Calculated properties

| crystal | symmetry | case | functional | remark | result |
|---|---|---|---|---|---|
| AlN | - | Be dopant on an Al site complexed with a C dopant on a N site, charge +1, spin 1/2, about Cs symmetry, nucleus: Al with 4 N at 1.88 to 1.90 Å, 4.93 Å from the atom with the most spin, mean of 2 alike | DD-PBE0 on HSE06 geometries | this charge is never the stable one | quadrupole coupling constant CQ(²⁷Al) 1.93 MHz; net spin within the atom's Voronoi cell 0.004 electrons |
| amorphous Ga-Zn oxide (Ga:Zn = 5:1) | - | Ga atom (bonded to 4 O; 2.85 Å from the defect) at an O vacancy holding one H (charge +1; as H on metal; the missing O was bonded to 3 Ga; nearest metals Ga at 1.8 Å, Ga at 2.1 Å, Ga at 2.9 Å, Ga at 3.1 Å and Ga at 3.7 Å) | r²SCAN | not checked against measurements; a learned potential made the glass; includes a lasting rearrangement of the glass; without the cell's charged background, about 0.2 eV higher per unit of positive charge; with the core hole its sign may differ | initial-state Ga 1s core-level shift (CLS) from the mean Ga binding energy in the defect-free film 0.26 eV; initial-state contribution to the Ga 1s binding energy shift, referenced to the same atom with no defect present 0.57 eV |
| diamond-cubic Ge | Fd-3m | In on Ge's site next to N on Ge's site, at the measured lattice, charge -1, spin 1/2, about C3v symmetry, nucleus: In with 1 N at 2.32 Å and 3 Ge at 2.60 Å, part of the defect, 3.46 Å from the atom with the most spin | DD-PBE0 on HSE06 geometries | the cell is far too small for this state; sensitive to the k-mesh | net spin within the atom's Voronoi cell 0.019 electrons |
| HCOOH* → CHOH* + O* step on the (101̄5) facet of Ru precovered with 2.2 TMM per nm² | - | 1.35 nm² cell, tmm: trimethylenemethane | optB88-vdW//rev-vdW-DF2 | the same calculation in rev-vdW-DF2 missed its lab check on clean surfaces' barriers; the layer has a lower arrangement that the search missed; counts from the reactant's rearranged layer; the search may have missed a lower arrangement of the layer; any barrier to entering the layer is left out | transition-state energy relative to the gas-phase reactant -0.55 eV |